PBEsol on HSE06 geometries gives substitutional C on the Al site neighboring substitutional Zn on the Al site in alpha-aluminum oxide [R-3c] (charge +3, spin 3/2, about C3 symmetry, nucleus: Al with 6 O at 1.81 to 1.98 Å, 1.94 Å from the atom with the most spin, mean of 3 alike) (remark: a state with opposed spins is lower; the ground state is unsure) a ²⁷Al C<sub>Q</sub> of 7.47 MHz and a ∫(ρ↑ − ρ↓) dV over the atom's Voronoi cell of -0.004 electrons.
r²SCAN on HSE06 geometries predicts that substitutional Mn on the Al site in wurtzite aluminum nitride (charge +2, spin 1, about C3v symmetry, nucleus: Al with 4 N at 1.87 to 1.97 Å, 3.12 Å from the atom with the most spin, mean of 3 alike) has a ²⁷Al C<sub>Q</sub> of 7.95 MHz and a ∫(ρ↑ − ρ↓) dV over the atom's Voronoi cell of 0.007 electrons.
DD-PBE0 on HSE06 geometries predicts that substitutional Al on the Zr site neighboring substitutional F on the O site in HfZrO<sub>4</sub> (HZO) [Pc] (polar orthorhombic phase, Hf and Zr in alternate (001) planes, charge +1, spin 1/2, on the O site with 2 Hf and 1 Zr at a mean 2.11 Å, about C1 symmetry, nucleus: Al with 5 O at 1.87 to 1.97 Å, part of the defect, 1.89 Å from the atom with the most spin) (remark: a lower, rearranged state exists) has a ²⁷Al C<sub>Q</sub> of 10.7 MHz and a ∫(ρ↑ − ρ↓) dV over the atom's Voronoi cell of -0.011 electrons.
HSE06 hybrid DFT gives substitutional Al on the Y site neighboring substitutional Hf on the Y site in cubic yttria (charge 0, spin 1/2, on the Y site with 6 O at a mean 2.28 Å and the Y site with 6 O at a mean 2.28 Å, about C1 symmetry, nucleus: Al with 4 O at 1.81 to 1.88 Å, part of the defect, 3.37 Å from the atom with the most spin) a ²⁷Al C<sub>Q</sub> of 14.0 MHz, a η<sub>EFG</sub> of 0.24, a ∫(ρ↑ − ρ↓) dV over the atom's Voronoi cell of 0.003 electrons, a site-projected net spin of s character (PAW sphere) of 0.002 electrons and a PAW-sphere p spin population of the atom of 0.001 electrons.